First-principles data

Sc<sub>2</sub>Pt<sub>3</sub>Cu<sub>4</sub> intermetallic (C2/m) by r2SCAN => cell volume per atom 14.6 A^3/atom
Tl-1212 Cu<sub>2</sub>PrBa<sub>2</sub>TlO<sub>7</sub> by r2SCAN+U => cell volume per atom 14.8 A^3/atom
radium protactinium titanium oxide (Ra<sub>2</sub>PaTiO<sub>6</sub>) (Fm-3m) by r2SCAN => cell volume per atom 15.7 A^3/atom
HfK<sub>4</sub>Sb<sub>2</sub>F<sub>14</sub> (P-1) by r2SCAN => cell volume per atom 16.3 A^3/atom
silver scandium selenide (AgScSe<sub>2</sub>) (R3m) by r2SCAN => cell volume per atom 23.8 A^3/atom
TmKGeCl<sub>6</sub> (P312) by r2SCAN+rVV10 => cell volume per atom 29.3 A^3/atom
K<sub>3</sub>Rb<sub>3</sub>Te<sub>2</sub>S<sub>4</sub> (P-62m) by r2SCAN+rVV10 => cell volume per atom 35.9 A^3/atom
Ga<sub>4</sub>GeSe<sub>7</sub> (Pc) by r2SCAN+rVV10 => cell volume per atom 26.1 A^3/atom
Na3PdBr6 (R-3) by r2SCAN+rVV10 => cell volume per atom 27.7 A^3/atom
cesium praseodymium erbium selenide (Cs<sub>2</sub>PrErSe<sub>4</sub>) (P2/m) by r2SCAN+rVV10 => cell volume per atom 33.0 A^3/atom
Ba<sub>3</sub>Ni<sub>4</sub>Ga<sub>4</sub> intermetallic (I-43m) by r2SCAN => cell volume per atom 20.9 A^3/atom
bismuth indium bromide (BiIn<sub>3</sub>Br<sub>6</sub>) (P2<sub>1</sub>/c) by r2SCAN+rVV10 => cell volume per atom 34.1 A^3/atom